Calculated properties

Zn diffusion along the coincidence interface of Ru(0001) with O-terminated α-quartz SiO2(0001), matched at 13:4 surface cells, rotated by 13.9°, SiO2 strained by -0.9% and -0.9% / DFT-PBEsol (remark: the same calculation in r2SCAN missed its lab check; an idealized interface; metastable, as the host can rebuild around the defect) / energy of the Zn interstitial or interstitialcy above the most stable state of Zn there 0.10 eV